1. adsorbate-free Co(0001), C atom (in C6H15NSi; bonded to 3 H and C; one of 4 alike) of reacted SiH3(NiPr2) (split into C6H15NSi (on Co) and 2 × H (on Co)), coverage 1.19 per nm²: r²SCAN+rVV10 (remark: other products may be lower) bond distance R(C–H) 1.09 Å, bond length d(C-C) 1.52 Å, height relative to the topmost heavy atom of the surface before adsorption 4.5 Å
2. bare cubic TaN(100), distorted, C atom (in C6H15NSi; bonded to H, N and 2 C; one of 2 alike) of reacted SiH3(NiPr2) (split into C6H16NSi (on N and Ta) and H (on Ta)), coverage 0.65 per nm²: r²SCAN+rVV10 (remark: the thin slab distorts; the surface is metastable, as it has a lower form; other products may be lower) bond distance R(C–H) 1.09 Å, bond distance R(C–N) 1.51 Å, smallest bonded C–C distance 1.52 Å, max. C-C bond distance 1.53 Å, height relative to the topmost heavy atom of the surface before adsorption 2.4 Å